Calculated properties

Within r2SCAN+U, triclinic Cu4MgGa2Al2O20As4 (P1) is found to have an electrons per atom (filled shells, O 2p) of 5.1 and a band centre from the Fermi level (filled shells, O 2p) of -5.13 eV. Within DFT-r2SCAN, orthorhombic MgCuCsF6 (Imma) is found to have an electrons per atom (filled shells, Cs 5p) of 6.0, a band centre from the valence band top (filled shells, Cs 5p) of -4.55 eV, an electrons per atom (filled shells, Cu 3d) of 8.7, a band centre from the valence band top (filled shells, Cu 3d) of -3.29 eV, an electrons per atom (filled shells, F 2p) of 5.7 and a band centre from the valence band top (filled shells, F 2p) of -1.82 eV. CaRh3GaSn (P-6m2) was studied in DFT-r2SCAN, where its electrons per atom (filled shells, Sn 5s) equals 1.3, its band centre from the Fermi level (filled shells, Sn 5s) equals -8.07 eV, its electrons per atom (filled shells, Sn 5p) equals 2.7 and its band centre from the Fermi level (filled shells, Sn 5p) equals -3.46 eV. tetragonal InBa2Ge2 (P4/mbm) was studied in DFT-r2SCAN, where its electrons per atom (filled shells, Ge 4s) equals 1.6, its band centre from the Fermi level (filled shells, Ge 4s) equals -7.75 eV, its electrons per atom (filled shells, Ge 4p) equals 3.3 and its band centre from the Fermi level (filled shells, Ge 4p) equals -1.70 eV. rhombohedral Sn2AuP (R3m) was studied in DFT-r2SCAN, where its electrons per atom (filled shells, P 3p) equals 3.6 and its band centre from the Fermi level (filled shells, P 3p) equals -3.54 eV. ScFePH (P4/nmm) was studied in DFT-r2SCAN, where its electrons per atom (filled shells, Sc 3d) equals 1.9, its band centre from the Fermi level (filled shells, Sc 3d) equals -3.44 eV, its electrons per atom (filled shells, Fe 3d) equals 6.8, its band centre from the Fermi level (filled shells, Fe 3d) equals -3.16 eV, its electrons per atom (filled shells, P 3p) equals 4.0 and its band centre from the Fermi level (filled shells, P 3p) equals -4.36 eV. Within r2SCAN+rVV10, orthorhombic GaLi3Cs2Se4 (Ibam) is found to have an electrons per atom (filled shells, Cs 5p) of 6.0, a band centre from the valence band top (filled shells, Cs 5p) of -7.83 eV, an electrons per atom (filled shells, Ga 4s) of 1.0, a band centre from the valence band top (filled shells, Ga 4s) of -6.44 eV, an electrons per atom (filled shells, Ga 4p) of 1.8 and an electrons per atom (filled shells, Se 4p) of 5.1. tetragonal Ir3W2Nb (P4/mmm) was studied in DFT-r2SCAN, where its electrons per atom (filled shells, Nb 4d) equals 4.2, its band centre from the Fermi level (filled shells, Nb 4d) equals -2.54 eV, its electrons per atom (filled shells, W 5d) equals 4.9, its band centre from the Fermi level (filled shells, W 5d) equals -3.25 eV, its electrons per atom (filled shells, Ir 5d) equals 7.8 and its band centre from the Fermi level (filled shells, Ir 5d) equals -3.49 eV. hexagonal Co3Mo4 (P6/mmm) was studied in DFT-r2SCAN, where its electrons per atom (filled shells, Mo 4d) equals 5.3, its band centre from the Fermi level (filled shells, Mo 4d) equals -2.75 eV, its electrons per atom (filled shells, Co 3d) equals 7.7 and its band centre from the Fermi level (filled shells, Co 3d) equals -2.78 eV. Within r2SCAN+U+rVV10, monoclinic MnCdKCl6 (C2/c) is found to have an electrons per atom (filled shells, Cl 3p) of 5.6 and a band centre from the valence band top (filled shells, Cl 3p) of -1.91 eV. HgZn2Se3 (Cc) was studied in r2SCAN+rVV10, where its electrons per atom (filled shells, Hg 5d) equals 10, its band centre from the valence band top (filled shells, Hg 5d) equals -6.50 eV, its electrons per atom (filled shells, Zn 3d) equals 10, its band centre from the valence band top (filled shells, Zn 3d) equals -6.55 eV, its electrons per atom (filled shells, Se 4p) equals 5.1 and its band centre from the valence band top (filled shells, Se 4p) equals -2.57 eV. AlNSeBr3 (P21/c) was studied in r2SCAN+rVV10, where its electrons per atom (filled shells, Al 3p) equals 1.0, its band centre from the valence band top (filled shells, Al 3p) equals -2.64 eV, its electrons per atom (filled shells, N 2p) equals 3.8, its band centre from the valence band top (filled shells, N 2p) equals -4.07 eV, its electrons per atom (filled shells, Se 4p) equals 3.0 and its band centre from the valence band top (filled shells, Se 4p) equals -3.53 eV. cubic ScY6Te8 (Fm-3m) was studied in r2SCAN+rVV10, where its electrons per atom (filled shells, Y 4d) equals 2.2, its electrons per atom (filled shells, Sc 3d) equals 1.8, its band centre from the Fermi level (filled shells, Sc 3d) equals -2.71 eV, its electrons per atom (filled shells, Te 5s) equals 1.7, its band centre from the Fermi level (filled shells, Te 5s) equals -12.59 eV and its electrons per atom (filled shells, Te 5p) equals 4.6. cubic sodium polonide (Na2Po) (Fm-3m) was studied in r2SCAN+rVV10, where its electrons per atom (filled shells, Po 6p) equals 5.3 and its band centre from the valence band top (filled shells, Po 6p) equals -0.77 eV. Y2Zn5In (Cmcm) was studied in DFT-r2SCAN, where its electrons per atom (filled shells, In 5p) equals 3.1 and its band centre from the Fermi level (filled shells, In 5p) equals -2.03 eV. Fe2Ni7 (P-31m) was studied in DFT-r2SCAN, where its electrons per atom (filled shells, Fe 3d) equals 6.7, its band centre from the Fermi level (filled shells, Fe 3d) equals -3.27 eV, its electrons per atom (filled shells, Ni 3d) equals 8.8 and its band centre from the Fermi level (filled shells, Ni 3d) equals -2.32 eV.